1. Mo6CoPt [P4/mmm], neutral Co vacancy, 32-atom cell: HISS N(E) within ~0.4 eV of E_F 0.561 states/eV per atom, spin polarization near E_F -1.87 %, cell spin magnetic moment 6.306 Bohr magnetons, largest single-site spin moment (m_max) 1.982 Bohr magnetons
2. Mn3V2PtC2 [Cm]: DFT-LDA N(E) within ~0.4 eV of E_F 0.976 states/eV per atom, spin polarization near E_F 2.95 %, largest single-site spin moment (m_max) 1.641 Bohr magnetons